First-principles data

Na2ClF (P4/mmm, #123) / PET-MAD-S 1.6 (machine-learned potential) / heat of formation -2.4 eV atom⁻¹
CdLi2SiTe4 (I-4, #82) / PET-OMAD-S (machine-learned potential) / lowest Γ-point phonon frequency excluding acoustic modes (imaginary reported as negative) 38.98 cm-1
HfMoO5 (I4mm) / MACE-MPA-0 (machine-learned potential) / volume per atom 19 Å³/atom
AlGa2SbAs2 (Pm, #6) / MACE-MPA-0 (machine-learned potential) / lowest Γ-point phonon frequency excluding acoustic modes (imaginary reported as negative) 47.49 cm-1
SrTl (Pm-3m) / PBE+SOC / N(E) within ~0.2 eV of E_F 0.601 states/eV per atom / average v_F 7.114 10⁵ m/s
V2SrBaO6 (P-6m2, #187) / optB88-vdW / magnetic moment per atom 0.1 μB/atom
Mo6WC7 (Cm, #8), (100) in-plane biaxial strain of +1% / DFT-PBE / volume per atom 11 Å³/atom
Zn3FeCsF9 (P-6c2, #188) / DFT-r2SCAN / maximum site-projected spin moment 3.710 μB
β-Sn3N4 (P63/m), +1% biaxial strain in the (11-20) plane / DFT-PBE / volume per atom 17 Å³/atom
Pb2InNbO6 (P4/mmm) / DFT-PBE (remark: doubtful) / directionally averaged hole effective mass (harmonic mean) 0.721 m₀
RuPdSi4 (R-3m), -1% biaxial strain in the (0001) plane / DFT-PBE / volume per atom 16 Å³/atom
CrTaP8 (C2, #5), (001) in-plane biaxial strain of -2% / DFT-PBEsol / first-shell P bond distance (max.) 2.472 angstrom / relative change in the (001) interplanar spacing 0.778 %